When Nb on Hf's site next to Sr on Hf's site in monoclinic HfO2 (space group P21/c) (charge -2, spin 1/2, about C1 symmetry, nucleus: Hf with 7 O at 2.07 to 2.26 Å, 3.43 Å from the atom with the most spin) is calculated with DD-PBE0 on HSE06 geometries (remark: hardly checked against measurements for such a metal; the isotropic part lacks core polarization), the isotropic ¹⁷⁷Hf hyperfine coupling a is 5.65 MHz and the axial ¹⁷⁷Hf hyperfine coupling b (A∥ = a + 2b) is 0.18 MHz.
When Ag on Hf's site in HfZrO4 (space group Pc) (polar orthorhombic phase, Hf and Zr in alternate (001) planes, charge 0, spin 1/2, about C1 symmetry, nucleus: Hf with 7 O at 2.09 to 2.25 Å, 3.79 Å from the atom with the most spin) is calculated with PBEsol on HSE06 geometries (remark: hardly checked against measurements for such a metal; the isotropic part lacks core polarization), the isotropic ¹⁷⁷Hf hyperfine coupling a is -8.28 MHz and the axial ¹⁷⁷Hf hyperfine coupling b (A∥ = a + 2b) is 0.84 MHz.
We ran HSE06 hybrid DFT on a pair made of an O interstitial and a Hf atom occupying a Si lattice site in α-quartz O2Si (charge +2, spin 1, about C1 symmetry, nucleus: Hf with 6 O at 1.89 to 2.62 Å, part of the defect, 3.44 Å from the atom with the most spin) (remark: the isotropic part lacks core polarization) and found that its isotropic ¹⁷⁷Hf hyperfine coupling a is -0.72 MHz and its axial ¹⁷⁷Hf hyperfine coupling b (A∥ = a + 2b) is 0.04 MHz.